Simulation summary

1. one O atom on freestanding h-BN monolayer with a 4-atom nanopore (one N and its 3 nearest neighbours missing), where it lands: r2SCAN+rVV10 harmonic frequency of the adsorbate's highest mode (frozen substrate) 755 cm-1, 2nd highest guest harmonic frequency in the rigid-sheet approximation 712 cm-1, 3rd highest guest harmonic frequency in the rigid-membrane approximation 188 cm-1
2. zinc-blende InP (space group F-43m), C on P's site next to Si on In's site, charge 0, C3v symmetry, local vibrational mode: the 5th highest of 6 found about its light atoms, in a phonon gap: r²SCAN (remark: its lab check passed, but had no case like this; further local modes may be missing) harmonic vibrational frequency 229 cm-1, vibrational frequency in the harmonic approximation with the defect's C labelled as ¹³C rather than ¹²C 228 cm-1, wavenumber ν̃ in the harmonic approximation (Si-30 replacing Si-28 on the defect's Si site) 227 cm-1
3. bimolecular gas-phase insertion step SiH2 + MoBr4 → Mo(SiH2Br)Br3: ωB97X-D3(BJ) Mo···Br distance for the cleaved bond in the product 3.75 angstrom, MBO of the broken Mo–Br bond in the product 0.06, r_Mo–Si (new bond, product geometry) 2.44 angstrom, BO_Mayer(Mo–Si) of the new bond in the product 1.03, r_Si–Br (new bond, product geometry) 2.22 angstrom, BO_Mayer(Si–Br) of the new bond in the product 1.10
4. single Al adatom at an A-type step on Al(111) with Bi in every other edge site: PBEsol (remark: the same calculation in r2SCAN+rVV10 missed its lab check on barriers; the adatom is metastable, as it's lower once it enters or rearranges the surface; the added element's arrangement is assumed) hopping activation energy on the upper side of the step, on the terrace 0.057 eV, migration barrier along the step bottom, by hopping 0.211 eV, activation energy for hopping down over the step edge, starting at the upper edge 0.575 eV, ESB for a descending hop (descent transition state relative to terrace transition state) 0.634 eV, step-descent barrier by exchange, from the upper step edge 0.050 eV, saddle-point energy for step descent by exchange relative to the terrace-diffusion saddle point 0.110 eV
5. O vacancy with 2 H atoms added near the interface between Al2O3 and GaN(0001), 4.8 Å into the amorphous Al2O3 from interface 1, the Ga face, (0001), of GaN against Al2O3: HISS (remark: one site in one model; a lower state of another sort isn't counted; a lower structure may be missing; not checked against measurements) E_bind(2 H) referenced to free atoms, positive for binding, q = +2 for both initial and final states 6.09 eV, dissociation energy into 2 free H atoms, Fermi level at midgap of GaN 6.09 eV
6. product complex of the gas-phase ligand exchange Ru(Me-amd)2(CO)2 + SiH(CH3)3 → RuH(Me-amd)(CO)2 + Si(CH3)3(N(C(CH3)(NCH3))(CH3)), singlet; Me-amd: N,N'-dimethylacetamidinate: ωB97X-D3(BJ) Ru–N separation for the bond that undergoes scission in the reaction 2.18 angstrom, Ru–N Mayer BO (bond cleaved in the reaction) 0.32, Si–H separation for the bond that undergoes scission in the reaction 2.87 angstrom, Si–H Mayer BO (bond cleaved in the reaction) 0.02, r(Ru–H) for the bond made in the reaction 1.58 angstrom, Ru–H Mayer BO (bond made in the reaction) 0.86
7. bixbyite In2O3 (space group Ia-3), Hf on In's site next to Mg on In's site, charge +1, spin 1/2, on the In site with 6 O at a mean 2.18 Å and the In site with 6 O at a mean 2.19 Å, about C1 symmetry, nucleus: In with 6 O at 2.12 to 2.29 Å, 2.29 Å from the atom with the most spin: HSE06 NQCC of ¹¹⁵In 186 MHz, EFG asymmetry parameter η 0.51, site spin magnetisation (Voronoi-cell integration) -0.005 electrons, spin-up minus spin-down s occupation in the atom's PAW sphere -0.002 electrons, p contribution to the site's PAW-sphere spin magnetisation -0.004 electrons, d-projected spin magnetization within the atom's PAW sphere -0.001 electrons
8. gas-phase reaction [Zn(OMe)2]2 → 2 Zn(OMe)2: a collision-limit estimate on r2SCAN-D4//PBE0-D3(BJ) (remark: not checked against measurements) log10 of an upper bound on the high-pressure rate constant in s⁻¹ at 200 °C 0.8, log10 of an upper bound on the high-pressure rate constant in s⁻¹ at 300 °C 4.0, log10 of an upper bound on the high-pressure rate constant in s⁻¹ at 400 °C 6.2